pyrochlore yttrium pyrogermanate in No. 227 by r2SCAN → energy of formation -2.85 eV per atom
monoclinic AlV3O9 in No. 15 by r2SCAN → energy of formation -2.65 eV per atom
tetragonal ZnSbP in No. 92 by r2SCAN → energy of formation -0.16 eV per atom
tetragonal Ta2Mn in No. 140 by r2SCAN → energy of formation 0.06 eV per atom
rhombohedral Hf5ZnB8 in No. 166 by r2SCAN → energy of formation -0.93 eV per atom
ScZrVOs3 in P4mm by r2SCAN → energy of formation -0.46 eV per atom
BeGa5SiBAs8 in P-42m by r2SCAN → energy of formation -0.31 eV per atom
cubic copper(I) tetracyanoborate (CuBC4N4) in No. 215 by r2SCAN → energy of formation 0.21 eV per atom
trigonal Ta6C2N in No. 162 by r2SCAN → energy of formation -0.80 eV per atom
cubic Sc3MgO in No. 221 by r2SCAN → energy of formation -1.32 eV per atom
Y3Co2Te2 in P-3m1 by r²SCAN+rVV10 → energy of formation -0.97 eV per atom
triclinic Al5TiO9 in No. 2, non-spin-polarized by r2SCAN → energy of formation -3.25 eV per atom